| Compound | Case | Method | Remark | TS energy vs. gas-phase reactant [eV] |
|---|---|---|---|---|
| reaction Ru(Me-amd)2(CO)2* → Ru(Me-amd)2(CO)* + CO* on Ru(10-15) precovered with 10.6 B per nm² | 1.69 nm² cell, Me-amd: N,N'-dimethylacetamidinate | RPBE//rev-vdW-DF2 | the barrier may be far too high, as the path may not begin at the reactant's lowest pose; the saddle has no imaginary mode on a rigid slab; the surface itself rearranges; the search may have missed a lower arrangement of the layer | -0.24 |
| the reaction HCOOH* → HCOO* + H* on Mo(321) precovered with 1.8 acac per nm² | 1.67 nm² cell, acac: acetylacetonate | optB88-vdW//rev-vdW-DF2 | the same calculation in rev-vdW-DF2 missed its lab check on clean surfaces' barriers; the layer has a lower arrangement that the search missed; any barrier to entering the layer is left out | -1.23 |